Simulation summary

Task: estimate the r2SCAN-L result for fluorite ceria (111) (film 6.2 angstroms in thickness).
Answer: conduction band minimum below the vacuum level 4.3 eV
Measurements on CeO2 (Fm-3m) find an electron affinity of 4 eV (from conduction band minimum versus vacuum).